| crystal | case | functional | remark | length of the new H-C bond in the product [Å] | length of the new Ru-O bond in the product [Å] |
|---|---|---|---|---|---|
| Cu₂O(100) with 5.6 bridging OH/nm² (model of native copper oxide) | reaction O-H* + Ru(C6H6)(chd) → O-Ru(chd)(C6H6·H)* (Ru(C6H6)(chd) = (benzene)(1,3-cyclohexadiene)ruthenium), lateral cell area: 1.43 nm² | r²SCAN+rVV10 | - | 1.09 | 2.15 |
| amorphous Al2O3 with 7.2 OH per nm² | reaction O-H* + Ru(C6H6)(chd) → O-Ru(C6H6)(chd·H)* (Ru(C6H6)(chd) = (benzene)(1,3-cyclohexadiene)ruthenium), 1.11 nm² cell | r²SCAN+rVV10 | one patch of a glass that a learned potential made; other bonds change too; the slab has a lower form | 1.09 | 2.12 |